Simulation summary

Formula	Symmetry	System	Method	Remark	Result
β-Sn	I41/amd	-3.6% uniaxial strain along [100]	HSE12s	-	average DOS within approximately ±0.2 eV of the Fermi level 0.403 states/eV per atom; average electron speed at the Fermi level 14.43 10⁵ m/s; uniaxial stress σ (positive in tension) -1.735 GPa
Al4NAs3	Amm2, No. 38	-	r2SCAN-L	doubtful: the average over energy may be far from the value at the Fermi level itself, and can even change the other way	average DOS within approximately ±0.2 eV of the Fermi level 0.092 states/eV per atom
SnAlTi4	C2/m, No. 12	-	DFT (LDA)	-	average DOS within approximately ±0.2 eV of the Fermi level 0.815 states/eV per atom
Zn2AgZr3	P4mm, No. 99	-	DFT (LDA)	-	average DOS within approximately ±0.2 eV of the Fermi level 0.701 states/eV per atom
Ni2IrSr2	Immm, No. 71	-	DFT (LDA)	-	average DOS within approximately ±0.2 eV of the Fermi level 0.689 states/eV per atom
ordered Mo1.5W1.5Pt	R32, No. 155	-	OFR2	doubtful	average DOS within approximately ±0.2 eV of the Fermi level 0.984 states/eV per atom
FeMnLa2O6	R-3, No. 148	-	optB86b-vdW	-	average DOS within approximately ±0.2 eV of the Fermi level 0.324 states/eV per atom; spin polarisation of the electronic states near the Fermi level -99.99 %; maximum local spin moment 3.459 μB
zirconium dialuminide	P6/mmm, No. 191	-	DFT (r2SCAN)	-	average DOS within approximately ±0.2 eV of the Fermi level 0.359 states/eV per atom
Ru6GeSi2	P-62m	-	hybrid DFT (HSE06)	-	average DOS within approximately ±0.2 eV of the Fermi level 0.257 states/eV per atom
Pd3Zn	Pm-3m	-	DFT (r2SCAN)	doubtful	average DOS within approximately ±0.2 eV of the Fermi level 0.903 states/eV per atom; average electron speed at the Fermi level 3.426 10⁵ m/s
Ni5AsTe2	I4/mmm	-	DFT (LDA)	-	average DOS within approximately ±0.2 eV of the Fermi level 0.738 states/eV per atom
NiRu2W	P4/mmm, No. 123	-	HSE03	-	average DOS within approximately ±0.2 eV of the Fermi level 0.375 states/eV per atom; average electron speed at the Fermi level 6.615 10⁵ m/s